Within r2SCAN+U+rVV10, GeW₂O₇ in P1̄ is found to have a cell volume per atom of 10.8 Å^3/atom.